First-principles data

Crystal; Case; Theory; Remark; Initial-state O 1s binding-energy shift (relative to its element's mean in the defect-free film) [eV]; Initial-state O 1s binding-energy shift (relative to the same atom without the defect) [eV]
InGaZnO₄ in the amorphous state; "O atom (bonded to 2 In and 2 Ga; 2.86 Å from the defect) (the higher in shift of 2 such) at an O vacancy holding one H (charge -1; as H on metal; the missing O was bonded to 3 In and 1 Zn; nearest metals Zn at 1.5 Å, Zn at 1.7 Å, Zn at 1.8 Å, Zn at 2.4 Å and Zn at 3.2 Å)"; r²SCAN; "not checked against measurements; a learned potential made the glass; metals trap two of the electrons, and in HSE06 such forms are almost never as stable as charge +1; includes a lasting rearrangement of the glass; without the cell's charged background, about 0.2 eV higher per unit of positive charge; with the core hole its sign may differ"; 0.36; 0.24